formula, case, method, remark, result
bare Ru(0001), "reaction [C6H13S]* + Ru(EtCp)2 → EtCp* + [C6H13S]Ru(EtCp) (Ru(EtCp)2 = bis(ethylcyclopentadienyl)ruthenium) at a full inhibitor layer of hexanethiol (bound by HexSH → C6H13S* + ½ H2; 5.7 per nm²), less one molecule per cell,, 1.57 nm² cell", optB88-vdW//r²SCAN+rVV10, "not checked against measurements; an inhibitor lifts off the surface, over an unknown barrier; includes a rearrangement of the surface; the top may be a constrained point on the way into the layer", energy of the transition state with respect to the separated reactants 2.90 eV
amorphous SiO2 with 4.1 OH per nm², "reaction [C2H3O2]* + Mo(C6H6)2 → [C2H3O2]Mo(C6H6)* + C6H6 at a full inhibitor layer of acetic acid (bound by AcOH + OH* → C2H3O2* + H2O; 3.4 per nm²), less one molecule per cell,, 1.45 nm² cell", optB88-vdW//r²SCAN+rVV10, "not checked against measurements; a structure isn't fully relaxed; from a constrained structure, not a true saddle; one patch of a glass that a learned potential made; the slab has a lower form", energy of the transition state with respect to the separated reactants 0.80 eV
amorphous HfO2 film surface with an areal OH density of 6.7/nm², "reaction [C6H5N]H* + Hf(NMe2)4 → [C6H5N]Hf(NMe2)3* + HNMe2 (Hf(NMe2)4 = tetrakis(dimethylamido)hafnium) at a full inhibitor layer of aniline (bound by aniline + OH* → C6H6N* + H2O; 4.2 per nm²), less one molecule per cell,, surface cell area 1.19 nm²", optB88-vdW//r²SCAN+rVV10, not checked against measurements; one patch of a glass that a learned potential made, "energy of the transition state with respect to the separated reactants 0.16 eV; ETS − EIS, with the adsorbed state as initial state (IS) 1.32 eV; adsorbed-product state energy with respect to the isolated reactants -0.26 eV; ΔE_rxn (separated reactants → separated products) -0.29 eV"
amorphous Si3N4 with 4.3 NH2 and 4.3 NH per nm², "reaction [C6H5S]* + HfCp(NMe2)3 → NMe2* + [C6H5S]Hf(C5H5)(NMe2)2 (HfCp(NMe2)3 = (cyclopentadienyl)tris(dimethylamido)hafnium) at a full inhibitor layer of benzenethiol (bound by PhSH + NH2* → C6H5S* + NH3; 3.4 per nm²), 1.16 nm² cell", HSE06-D3(BJ)//r²SCAN+rVV10, "not checked against measurements; from a constrained structure, not a true saddle; its edge-sharing tetrahedra may be unusually reactive; one patch of a glass that a learned potential made; the slab has a lower form", "energy of the transition state with respect to the separated reactants 5.06 eV; ETS − EIS, with the adsorbed state as initial state (IS) 5.84 eV"
amorphous Al2O3 film surface with an areal OH density of 7.2/nm², "reaction O-[C3H9Si]* + MoO2Cl2 → O-MoOCl2(O[C3H9Si])* at a full inhibitor layer of (diethylamino)trimethylsilane (bound by SiMe3(NEt2) + H* → SiC3H9* + C4H11N; 2.7 per nm²), surface cell area 1.11 nm²", HSE06-D3(BJ)//r²SCAN+rVV10, not checked against measurements; one patch of a glass that a learned potential made; the slab has a lower form, "energy of the transition state with respect to the separated reactants 0.79 eV; ETS − EIS, with the adsorbed state as initial state (IS) 1.46 eV; adsorbed-product state energy with respect to the isolated reactants -0.59 eV"
bare (100) face of TiN, "reaction Ru(tmm)(CO)3 → Ru(tmm)(CO)2* + CO* (Ru(tmm)(CO)3 = tricarbonyl(trimethylenemethane)ruthenium) at a full inhibitor layer of butylamine (bound by BuNH2 → C4H10N* + ½ H2; 5.6 per nm²), surface cell area 1.78 nm²", rev-vdW-DF2//r²SCAN+rVV10, "not checked against measurements; from a constrained structure, not a true saddle", "energy of the transition state with respect to the separated reactants 4.03 eV; ΔE‡ shift of the TS level by the inhibitor (inhibited − uninhibited, best site on each) 4.33 eV"
non-crystalline TiO2, "reaction Ti-O + H2O → Ti-OH + H-O of one molecule with one Ti-O bond, attack on Ti bonded to 6 O, cleaving one typical 1.92 Å bond to O that links 3 Ti, at 97° and 155° to that bond", r²SCAN+rVV10, "barely checked against measurements; a learned potential made the glass; other bonds change too; probably about 0.2 eV too low, to judge by coupled cluster on molecules; the search is unsure in glasses with a metal; the attacked bond doesn't fully break; a higher saddle may lie on the way", ETS (vs. free gas + empty glass) 0.93 eV; barrier height from the molecule's lowest-energy configuration adjacent to the bond 0.61 eV
bare Mo(110), "reaction Mo(CO)6 → Mo(CO)5* + CO* at a full inhibitor layer of butanal (bound by butanal → C4H7O* + ½ H2; 5.9 per nm²), less one molecule per cell,, 1.54 nm² cell", optB88-vdW//r²SCAN+rVV10, not checked against measurements, "energy of the transition state with respect to the separated reactants 1.34 eV; ETS − EIS, with the adsorbed state as initial state (IS) 1.90 eV; ΔE‡ shift of the TS level by the inhibitor (inhibited − uninhibited, best site on each) 5.66 eV; adsorbed-product state energy with respect to the isolated reactants -0.51 eV"